Q: What does r2SCAN+U give for K2NaTiF6 (Immm)?
A: The volume is 15 Å³ per atom.

Task: estimate the r2SCAN+rVV10 result for Sc2Si5Sb3 (No. 63) (spin polarization neglected).
Answer: volume 25 Å³ per atom

Q: What does r2SCAN+U give for BaCaLaF7 (No. 14) (spin polarization neglected)?
A: The volume is 15 Å³ per atom.

Task: estimate the r2SCAN+rVV10 result for rhodium monophosphide (No. 61).
Answer: volume 15 Å³ per atom

Task: estimate the r2SCAN+U+rVV10 result for AuCr2SbO4 (No. 143).
Answer: volume 13 Å³ per atom

Q: What does r2SCAN+U give for MgGe2O5 (No. 2) (spin polarization neglected)?
A: The volume is 11 Å³ per atom.

Q: What does r2SCAN meta-GGA give for CaRu2As2 (No. 139)?
A: The volume is 18 Å³ per atom.

Task: estimate the r2SCAN meta-GGA result for Ti3NbGe2 (No. 189).
Answer: volume 16 Å³ per atom

Q: What does r2SCAN meta-GGA give for CaScCF (R3m)?
A: The volume is 17 Å³ per atom.

Q: What does r2SCAN meta-GGA give for Co2Sn2Ge (No. 191)?
A: The volume is 19 Å³ per atom.

Task: estimate the r2SCAN+U result for HgNi3O4 (No. 194).
Answer: volume 11 Å³ per atom

Task: estimate the DFT (PBEsol) result for NaCa3Mn8Si8 (No. 123).
Answer: volume 15 Å³ per atom